copper manganese zirconium sulfide Cu2MnZrS4 [I-42m] by r2SCAN meta-GGA → energy above the hull (EAH) 61 meV/atom, cohesive energy of the solid 4.56 eV per atom, density 4.10 g/cm³
SrCa2AgN [P4/mmm] by r2SCAN+rVV10 → volume-normalised absorption cross-section of a small spherical particle in water over 400–700 nm 16 μm²/μm³, volume-normalised absorption cross-section of a small spherical particle in water over 700–1350 nm 25 μm²/μm³
HfMnP [P-62m] by r2SCAN meta-GGA → formation energy per atom -1.0 eV per atom
rubidium calcium mercury fluoride Rb3CaHg2F9 [P-3m1] by HSE06 hybrid DFT → calculated band gap Eg 4.0 eV
potassium calcium copper bromide K2CaCuBr5 [Cmc2_1] by r2SCAN+rVV10 → shortest Cu–Br bond length 2.39 Å, shortest Ca–Br bond length 2.84 Å, shortest K–Br bond length 3.19 Å
Sr2Zn5Al3 [P-4m2] by r2SCAN meta-GGA → volume per atom 21 Å3/atom
intermetallic HfTaW [Imma] by r2SCAN meta-GGA → 44 component of the elastic stiffness tensor in Voigt notation 80.1 GPa, 55 component of the elastic stiffness tensor in Voigt notation 63.5 GPa, 66 component of the elastic stiffness tensor in Voigt notation 58.0 GPa
Sc3TiC2S2 [P3m1] by r2SCAN meta-GGA → CIELAB lightness L* 70, CIE a* 0.00, colour coordinate b* 1, CIELAB chroma 1
C13H14N4OS [P21] by r2SCAN+rVV10 → effective mass of holes at 5° to the c-axis 24 m_0, hole effective mass along [010] 31 m_0
intermetallic Sc6ZrIn3 [P2_1/m] by r2SCAN meta-GGA → net magnetization 0.0 μ_B/atom
yttrium zirconium nitride YZr4N6 [Cmcm] by r2SCAN meta-GGA → DOS(EF) 0.11 per eV per atom
CePaN2Te [I4mm] by r2SCAN meta-GGA → Pugh's ductility index (B/G) 2.38, longitudinal speed of sound 3.90 km/s, transverse sound velocity 2.02 km/s, Debye-averaged speed of sound 2.27 km/s, Debye temperature θD 246 K, lower limit of lattice thermal conductivity 0.59 W m-1 K-1
wadeite-type K2TiSi3O9 by r2SCAN shifted to the HSE06 gap → long-wavelength refractive index 1.69, optical dielectric constant 2.87, refractive index at a wavelength of 589 nm 1.72, birefringence in the long-wavelength limit 0.044, optical birefringence at 589 nm 0.049, νd 39
magnesium zinc vanadium oxide Mg30ZnVO32 [P4/mmm] by r2SCAN+U → formation energy per atom -3.0 eV per atom
cesium lanthanum cobalt bromide CsLaCo2Br8 [R-3] by r2SCAN+U+rVV10 → calculated minimum direct band gap 2.72 eV
intermetallic Ca3ScRh8 [R3m] by r2SCAN meta-GGA → volume-normalised absorption cross-section of a small spherical particle in water over 400–700 nm 15 μm²/μm³, volume-normalised absorption cross-section of a small spherical particle in water over 700–1350 nm 2.6 μm²/μm³
francium lead sulfide Fr2PbS3 [C2/m] by r2SCAN+rVV10 → electron occupation of the 6s subshell per lead atom 1.4, centroid of the occupied Pb 6s PDOS (E_VBM = 0) -8.34 eV, electron occupation of the 6p subshell per lead atom 1.9, electron occupation of the 3p subshell per sulfur atom 4.9, centroid of the occupied S 3p PDOS (E_VBM = 0) -1.01 eV
Sr2Au6ZnSn [C2/m] by r2SCAN meta-GGA → volume-normalised absorption cross-section of a small spherical particle in water over 400–700 nm 25 μm²/μm³, volume-normalised absorption cross-section of a small spherical particle in water over 700–1350 nm 4.1 μm²/μm³
Cs3KMn2Br8 [P-3m1] by r2SCAN+U+rVV10 → energy separation to the next valence band of the same spin 0.00 eV
intermetallic Y2Pt2Ga3 [C2/m] by r2SCAN meta-GGA → average volume of yttrium atoms by Bader partitioning 15.3 Å^3, average volume of platinum atoms by Bader partitioning 25.5 Å^3, average volume of gallium atoms by Bader partitioning 17.1 Å^3
yttrium nickel carbide Y4Ni3C5 [C2/m] by r2SCAN meta-GGA (remark: metallic, and in good metals electrons carry most of the heat) → Pugh's ductility index (B/G) 2.07, longitudinal speed of sound 5.89 km/s, transverse sound velocity 3.19 km/s, Debye-averaged speed of sound 3.56 km/s, Debye temperature θD 433 K, lower limit of lattice thermal conductivity 1.1 W m-1 K-1
palladium copper germanide Pd12Cu6Ge [R-3] by r2SCAN meta-GGA → copper electric field gradient (Vzz) -0.67 ×10²¹ V/m², asymmetry parameter of the electric field gradient at Cu 0.88, size of the Cu NMR quadrupolar coupling CQ 3.56 MHz, highest zero-field quadrupole resonance frequency of the Cu nuclei 2.00 MHz, germanium electric field gradient (Vzz) 0.85 ×10²¹ V/m², asymmetry parameter of the electric field gradient at Ge 0.00
La2PdAgAs2O2 [P-4m2] by r2SCAN meta-GGA → compression modulus 84 GPa
lanthanum platinum germanide La2PtGe [P2_1/m] by r2SCAN meta-GGA (remark: metallic, and in good metals electrons carry most of the heat) → Pugh's ductility index (B/G) 2.67, longitudinal speed of sound 3.57 km/s, transverse sound velocity 1.79 km/s, Debye-averaged speed of sound 2.00 km/s, Debye temperature θD 199 K, lower limit of lattice thermal conductivity 0.44 W m-1 K-1
intermetallic Y2Zn7Al [P-4m2] by r2SCAN meta-GGA → wavelength of the reflectance dip 440 nm, reflectance at the local minimum of the reflection spectrum 45 %
Cs2Y2NpS6 [C2/m] by r2SCAN+rVV10 → average volume of cesium atoms by Bader partitioning 37.3 Å^3, average volume of yttrium atoms by Bader partitioning 14.6 Å^3, average volume of neptunium atoms by Bader partitioning 19.1 Å^3, average volume of sulfur atoms by Bader partitioning 33.5 Å^3
intermetallic MoRhPd2 [P4mm] by r2SCAN meta-GGA (remark: metallic, and in good metals electrons carry most of the heat) → Pugh's ductility index (B/G) 2.28, longitudinal speed of sound 5.47 km/s, transverse sound velocity 2.88 km/s, Debye-averaged speed of sound 3.22 km/s, Debye temperature θD 391 K, lower limit of lattice thermal conductivity 1.0 W m-1 K-1
BaSrSnO4 [Cmcm] by r2SCAN meta-GGA → 44 component of the elastic stiffness tensor in Voigt notation 51.6 GPa, 55 component of the elastic stiffness tensor in Voigt notation 80.8 GPa, 66 component of the elastic stiffness tensor in Voigt notation 45.6 GPa
MgMnFeO4 [P4122] by r2SCAN+U → magnesium electric field gradient (Vzz) 1.33 ×10²¹ V/m², asymmetry parameter of the electric field gradient at Mg 0.42, size of the Mg NMR quadrupolar coupling CQ 6.40 MHz, highest zero-field quadrupole resonance frequency of the Mg nuclei 1.86 MHz, manganese electric field gradient (Vzz) -3.82 ×10²¹ V/m², asymmetry parameter of the electric field gradient at Mn 0.12
Tl3Sm2HoTe6 [C2/m] by r2SCAN+rVV10 → formation energy per atom -1.2 eV per atom
intermetallic WCoRh2 [Amm2] by r2SCAN meta-GGA → density of states at the Fermi energy including spin-orbit interaction 0.49 per eV per atom, binding energy per atom relative to free atoms (SOC included) 5.83 eV per atom
lanthanum rhodium copper antimonide La2RhCu3Sb4 [P-4m2] by r2SCAN meta-GGA → ρλ product along the least favorable axis 33.6 ×10⁻¹⁶ Ω m²